Simulation summary

Crystal	Space group	Case	Method	Remark	Result
Y4Ag2ZnGa	R-3m	+3.38% shear strain between [1-100] and [11-20]	DFT (r2SCAN)	-	mean distance to the nearest neighbour 3.070 Å; shortest distance from Zn to its first shell of neighbours 3.078 Å; longest distance from Zn to its first shell of neighbours 3.163 Å
Cu4GeHg2S4Se4Si	P1	(010) plane strained biaxially by -2.4%, remaining dimensions unchanged	hybrid DFT (HSE06)	-	mean distance to the nearest neighbour 2.274 Å; shortest distance from Hg to its first shell of neighbours 2.535 Å; longest distance from Hg to its first shell of neighbours 2.634 Å
Co3Mn5V3Zn	P3m1	in the Nb3Mn5Co3Zn lattice	DFT-PBEsol	doubtful	mean distance to the nearest neighbour 2.433 Å; mean distance from the V site to its 16 nearest neighbours 2.781 Å
CoPd3PtRu5	Pmm2	in the Fe5CoPd3Pt lattice	DFT-PBEsol	-	mean distance to the nearest neighbour 2.558 Å; mean distance from the Ru site to its 12 nearest neighbours 2.628 Å
AgCu3Sr4	Pmm2	under uniaxial strain of +1% in the [100] direction, other dimensions fixed	DFT (r2SCAN)	-	mean distance to the nearest neighbour 2.898 Å; shortest distance from Cu to its first shell of neighbours 2.528 Å; longest distance from Cu to its first shell of neighbours 2.671 Å
CCaRu	P4/nmm	in the CaFeC lattice	DFT (r2SCAN)	-	mean distance to the nearest neighbour 2.325 Å; mean distance from the Ru site to its 4 nearest neighbours 2.103 Å
BMnPb	P2_1/m	spin spiral, turn angle 90°	DFT-PBEsol	-	mean distance to the nearest neighbour 2.197 Å
CdN2Ti	Pna2_1	in the ZnTiN2 lattice	DFT (r2SCAN)	-	mean distance to the nearest neighbour 1.916 Å; mean distance from the Cd site to its 4 nearest neighbours 2.137 Å
hcp elemental ruthenium	P6_3/mmc	strained +3.38% in shear between [1-100] and [0001]	DFT (r2SCAN)	-	mean distance to the nearest neighbour 2.603 Å; shortest distance from Ru to its first shell of neighbours 2.603 Å; longest distance from Ru to its first shell of neighbours 2.709 Å
Fe4Ni2Pt3	C2/m	in the Fe4Pt3Pd2 lattice	DFT-PBEsol	-	mean distance to the nearest neighbour 2.602 Å; mean distance from the Ni site to its 12 nearest neighbours 2.673 Å
titanium orthosilicate (TiSiO4)	Cmmm	in the GeSiO4 lattice	DFT (r2SCAN)	-	mean distance to the nearest neighbour 1.779 Å; mean distance from the Ti site to its 6 nearest neighbours 1.902 Å
Ir2NbRu	Cmcm	in the NbIr2Co lattice	DFT-PBEsol	-	mean distance to the nearest neighbour 2.659 Å; mean distance from the Ru site to its 12 nearest neighbours 2.681 Å